crystal  space group  case  experimental value  functional  remark  result
AuCuSr2  R3m  -  -  DFT-PBEsol  -  energy of formation -0.37 eV per atom
BeMnO4Zn2  I-42m  uniaxial strain ε = -2.4% along [110]  -  PET-OMat-S (machine-learned potential)  -  volume 11.0 Å³ per atom
MgPbS3Sn  Imm2  -  -  AM05  -  theoretical smallest direct gap 1.043 eV
aluminum nitride (AlN)  F-43m  -3% axial strain along [110] at fixed cross-section  unstrained AlN (zincblende, F-43m): band gap 5.34 eV  evGW0@r2SCAN  -  theoretical band gap 5.09 eV
Mo2P3  P-6m2  -  -  DFT-PBEsol  -  lowest optical phonon at the zone centre (negative if imaginary) 144.1 cm⁻¹
BrClILa  R3m  -  -  rVV10  -  elastic constant C13 12.05 GPa; elastic constant C33 20.57 GPa; elastic constant C44 8.73 GPa; Poisson's ratio (Hill average) 0.422
NiZrF6  R-3  -  -  DFT-PBEsol  without LO-TO splitting  top optical phonon 656 cm⁻¹
AsB2N  P-4m2  -  -  hybrid DFT (HSE06)  -  lowest optical phonon at the zone centre (negative if imaginary) 333.4 cm⁻¹